rVV10 gives tetragonal Nb8SeS3 (space group I4mm, No. 107) a density of states N(E) averaged over approximately EF ± 0.4 eV of 0.642 states/eV per atom, a Hill-averaged shear modulus GH of 50.85 GPa, an E_VRH of 126.8 GPa, a mixing energy relative to Nb2Se and Nb2S in the P4/nmm structure of 2.129 meV per atom and a polycrystalline Poisson's ratio ν (Hill average) of 0.247.

DFT-PBEsol gives a neutral Ge vacancy (site 1 of 5) in Sn2Ge5Se2Te5 (space group Cm) (42-atom cell, from the pure elements) (remark: doubtful) an E_form of 0.6 eV.

rev-vdW-DF2 predicts that a (10-10)-oriented hexagonal Ga5Ba surface (space group P6/mmm, No. 191) (d_slab = 7.9 Å) (remark: doubtful: it includes the strain energy of another functional's geometry) has an E_surf of 0.6 J/m2.

hybrid DFT (HSE06) gives monoclinic MnSe2O5 (space group C2/c, No. 15) a calculated largest gap near EF of 3.746 eV, a calculated ε(lowest unoccupied) − ε(highest occupied) of 3.746 eV and a max. atomic spin moment ms of 4.458 μ_B.

HISS gives orthorhombic AlGaCa2 (space group Cmcm, No. 63) a density of states N(E) averaged over approximately EF ± 0.4 eV of 0.432 states/eV per atom.

r²SCAN+SOC gives a (010)-oriented orthorhombic ScY2N3 surface (space group Immm, No. 71) (d_slab = 9.5 Å) an ionization energy of 3.3 eV.

MACE-MPA-0 (machine-learned potential) predicts that tetragonal Sn4CoFe3La4N4 (space group I-42m, No. 121) has a shear sound speed (polycrystalline) of 1.817 km s⁻¹ and a θD from the mean sound velocity of 232.9 K.

DFT (r2SCAN) gives a (010)-oriented monoclinic strontium tungstate surface (space group P2/c, No. 13) (d_slab = 11.6 Å) an E_vac − E_CBM of 2.9 eV.

DFT-PBEsol gives the (010) surface of NaSO2Br (space group P21/m) (11.0 Å film) a mean NN distance of 1.896 Å, a separation of the film's two opposite outermost atomic planes of 9.881 Å and a shortest interatomic distance of 1.469 Å.

DFT (r2SCAN) gives neutral Li at an interstitial site (Li_i) in monoclinic VMg3O4 (space group P2/c, No. 13) (supercell size: 32 atoms) (remark: doubtful) a calculated largest gap near EF of 1.613 eV.

DFT-PBEsol predicts that W substituting for V in VCoSi (space group P63mc) (1 in 12) has a density of states N(E) averaged over approximately EF ± 0.4 eV of 0.631 states/eV per atom.

r²SCAN+D3(BJ) predicts that a neutral O interstitial in ScHf3N2 (space group P-3m1) (36-atom cell, from the pure elements) (remark: doubtful: it includes the strain energy of another functional's geometry) has an E_form of -5.4 eV.

DFT (r2SCAN) predicts that a (010)-oriented monoclinic Al7Co2Fe2 surface (space group C2/m, No. 12) (d_slab = 7.4 Å) (remark: doubtful) has a workfunction of 4.0 eV.

PET-OMat-S (machine-learned potential) gives hexagonal Cu7Ni2 (space group P-62m, No. 189) a bulk modulus B0 of 154 GPa.

DFT (r2SCAN) gives a (100)-oriented tetragonal Ga2PdIrLa surface (space group P4/nmm, No. 129) (d_slab = 6.4 Å) a mean NN distance of 2.589 Å, a separation of the film's two opposite outermost atomic planes of 4.809 Å and a shortest interatomic distance of 2.445 Å.

HSEsol predicts that trigonal NbTaZnSr3O9 (space group P3m1, No. 156) (remark: doubtful: it includes the strain energy of another functional's geometry) has a mixing energy relative to Sr3ZnTa2O9 and Sr3ZnNb2O9 in the P-3m1 structure of -0.092 meV per atom.

hybrid DFT (HSE06) predicts that cubic CuIrHfSc (space group F-43m, No. 216) has a density of states N(E) averaged over approximately EF ± 0.4 eV of 0.499 states/eV per atom.

DFT-PBEsol predicts that a neutral Ge self-interstitial (Ge_i) in cubic InNaGe (space group F-43m, No. 216) (24-site supercell, all Δμ = 0 relative to the elemental phases) has an E_form of 1.5 eV.

DFT (r2SCAN) predicts that tetragonal Fe2CaSiP (space group I4mm, No. 107) has a density of states N(E) averaged over approximately EF ± 0.4 eV of 0.712 states/eV per atom.

DFT (r2SCAN) gives Ag replacing Cu (AgCu) in orthorhombic Ga2CuSc (space group Cmcm, No. 63) (1-in-8 replacement) a ΔE_sub of 0.5 eV.

hybrid DFT (HSE06) gives a neutral Cs-on-K antisite (CsK) in tetragonal Pb2In2KCs (space group P4mm, No. 99) (supercell size: 24 atoms) (remark: doubtful) a density of states N(E) averaged over approximately EF ± 0.4 eV of 0.164 states/eV per atom.

hybrid DFT (HSE06) gives Pt replacing Au (PtAu) (14-fold site) in tetragonal Au6CaSi2 (space group P4/mmm, No. 123) (1-in-24 replacement) a density of states N(E) averaged over approximately EF ± 0.4 eV of 0.230 states/eV per atom.

DFT (LDA) gives a (001)-oriented orthorhombic LiKO surface (space group Cmce, No. 64) (d_slab = 12.8 Å) an ionization energy of 4.5 eV.

DFT-PBEsol predicts that rhombohedral MoTi3C4 (space group R-3m, No. 166) (remark: without LO-TO splitting) has a highest-frequency Γ mode without LO–TO splitting of 730 cm^-1.